First-principles data

TaNbP2 (010) surface (space group Cm), 5.0 Å film | DFT (PBEsol) | ⟨dNN⟩: 2.440 Å | slab thickness d between the centres of the outermost atoms: 3.373 Å | closest atom–atom distance: 2.363 Å
zeta-Fe2N-type W2C (010) surface, 9.1 Å film | DFT (PBEsol) | ⟨dNN⟩: 2.072 Å | slab thickness d between the centres of the outermost atoms: 7.697 Å | closest atom–atom distance: 2.024 Å
HfO2 (001) surface (space group Pbca), 10.2 Å film | DFT (PBE) | ⟨dNN⟩: 2.044 Å | slab thickness d between the centres of the outermost atoms: 9.360 Å | closest atom–atom distance: 1.964 Å
Si2N2O (space group Cmc21), (010) surface, 8.3 Å film | DFT (PBEsol) | ⟨dNN⟩: 1.649 Å | slab thickness d between the centres of the outermost atoms: 6.965 Å | closest atom–atom distance: 1.610 Å